First-principles data

intermetallic TiNbPd (space group P4/nmm) / r2SCAN meta-GGA / stiffness coefficient c11: 210 GPa / stiffness coefficient c12: 126 GPa / stiffness coefficient c13: 132 GPa / stiffness coefficient c33: 232 GPa / stiffness coefficient c44: 37.0 GPa / stiffness coefficient c66: 77.2 GPa
cesium plutonium chloride (CsPuCl6) (space group P-31c) / HSE06 hybrid DFT / theoretical direct gap E_g^dir: 2.28 eV
C20H28MnNa2O26 (space group C2/m) / r2SCAN+U+rVV10 shifted to the HSE06 gap / index of refraction at 20° to the a-axis for a wavelength of 589 nm: 1.47 / 589 nm refractive index for polarization 33° off the c-axis: 1.80 / index of refraction along b at a wavelength of 589 nm: 1.81
ScAgAu3 (space group Cm) / r2SCAN meta-GGA / mean atomic volume: 17.7 Å³ per atom
intermetallic PtGa (space group P2_13) / r2SCAN meta-GGA / absorptive part of the interband relative permittivity at 3 eV: 19 / absorptive part of the interband relative permittivity at 5 eV: 8.1
manganese chromium selenide (MnCr2Se6) (space group C2/m) / r2SCAN+rVV10 (remark: metallic, and in good metals electrons carry most of the heat) / ratio of bulk modulus to shear modulus: 2.22 / longitudinal wave velocity: 3.58 km/s / transverse acoustic velocity: 1.90 km/s / v_m: 2.12 km/s / Debye temperature T_D: 231 K / lower limit of lattice thermal conductivity: 0.55 W m-1 K-1
C5H11NNiO7S (space group P2_1) / r2SCAN+rVV10 / stiffness coefficient c11: 37.3 GPa / stiffness coefficient c12: 25.7 GPa / stiffness coefficient c13: 25.0 GPa / stiffness coefficient c22: 37.2 GPa / stiffness coefficient c23: 17.0 GPa / stiffness coefficient c33: 34.7 GPa
sodium aluminum molybdenum oxide (NaAlMo2O8) (space group C2/c) / r2SCAN meta-GGA / distance to the convex hull: 0.0 meV/atom / E_coh per atom: 5.63 eV atom⁻¹ / D_calc: 3.66 g/cm3 [measured: density 3.638 g/cm³ (monoclinic, theoretical density from crystal structure)]
potassium barium osmium oxide (K2BaOsO5) (space group Immm) / r2SCAN meta-GGA / mean atomic volume: 15.9 Å³ per atom
intermetallic PtCuAu6 (space group P4/mmm) / r2SCAN meta-GGA / ħω_p (intraband, unscreened): 6.72 eV / minimum unscreened ħω_p over polarizations: 6.62 eV / lowest bulk plasmon energy: 23.31 eV / Q_LSP (−ε′/ε″) at 633 nm: 0.75 / fraction of incident sunlight absorbed by an opaque specimen: 28 % / visible transmittance T_vis at a film thickness of 10 nm: 35 %
Fr2HCl (space group R-3m) / HSE06 hybrid DFT / theoretical band gap E_g: 3.72 eV
C12H8CuN5S2 (space group P-1) / HSE06 hybrid DFT / theoretical band gap E_g: 3.25 eV